Simulation summary

Formula, Space group, Case, Method, Remark, Result
ZnCuNiY, "R3m, no. 160", "point defect Y_Cu⁰, 32-atom cell, from the pure elements", r²SCAN, -, defect formation energy 1.30 eV
Hg₂Rb₄O, "C2/m, no. 12", -, r2SCAN+D3(BJ)-ATM, -, calculated band gap 0.00 eV
CoTa₂Si₂, "C2/m, no. 12", "point defect Mn_Co, 1 in 6", HSE, -, substitution energy 1.74 eV
Mg₇Sb, "P6̄m2, no. 187", -, mBEEF, doubtful, density of states within about 0.4 eV of the Fermi level 0.372 states/eV per atom
InAg₂Au₆, "C2/m, no. 12", "(010) surface, 6.3 Å film", HSE, -, density of states within about 0.2 eV of the Fermi level 0.291 states/eV per atom
Nb2Au, -, "(100) film, about 8 Å thick, with W for the outermost Nb", TM, -, work function 4.33 eV
Mo₂V₇, "C2/m, no. 12", "(001) surface, 8.5 Å film", r²SCAN, -, work function 3.72 eV
Mg₃BN₃, "P4/mmm, no. 123", -, r²SCAN, -, energy of formation -0.99 eV per atom
PtSeTe, "P3̄m1, no. 164", -, DFT-LDA, -, density of states within about 0.4 eV of the Fermi level 0.364 states/eV per atom
Y₃N₂, "R3̄m, no. 166", "(112̄0) surface, 6.9 Å film", r²SCAN, -, work function 2.96 eV
Cu₂Pt, "P3̄m1, no. 164", "(101̄0) surface, 4.6 Å film", r²SCAN, -, mean distance to the nearest neighbour 2.487 Å; distance between the film's outermost nuclei 4.403 Å; shortest distance between two atoms 2.442 Å
Zn₃Pt, "Pmmn, no. 59", "(100) surface, 4.4 Å film", optB88-vdW, -, work function 4.28 eV